First-principles data

We ran PBE on ZrNCl [Pmmn, No. 59] and found that its magnetic moment per atom is 0.00 μB per atom.
We ran r2SCAN+rVV10 on orthorhombic TlI and found that its magnetic moment per atom is 0.00 μB per atom.
We ran r2SCAN on Co₂MnMo₃B₄ [Pmm2, No. 25] and found that its formation energy is -0.40 eV atom⁻¹.
When SnCrF₆ [P-1, No. 2] is calculated with r2SCAN, the largest atom-resolved magnetic moment is 3.11 Bohr magnetons, the saturation magnetic polarisation Js is 0.41 T and the energetic preference for ferromagnetism over the lowest-lying alternative ordering is 1.4 meV per magnetic atom.